Co (#194), freestanding [2-1-10]-oriented nanowire, 1.27 nm in diameter,, 30 atoms/cell by PBEsol → share of the bulk's bonds lost in the ideal cut (bonds of up to 2.92 Å) 17 %, share of undercoordinated atoms in the ideal cut 53 %
RuAl (#221), freestanding [100]-oriented nanowire, 1.47 nm in diameter,, Al19Ru19 per period, 38 atoms in total by r²SCAN → share of the bulk's bonds lost in the ideal cut (bonds of up to 3.1 Å) 17 %, share of undercoordinated atoms in the ideal cut 58 %
Al (#225), freestanding [110]-oriented nanowire, 1.28 nm in diameter,, 23 atoms/cell by r²SCAN → share of the bulk's bonds lost in the ideal cut (bonds of up to 3.38 Å) 20 %, share of undercoordinated atoms in the ideal cut 61 %
TiSi2 (#70), freestanding [010]-oriented nanowire, 1.32 nm in diameter,, axes chosen so that a < b < c, 81-atom Ti27Si54 repeat unit by r²SCAN → share of the bulk's bonds lost in the ideal cut (bonds of up to 3.06 Å) 18 %, share of undercoordinated atoms in the ideal cut 56 %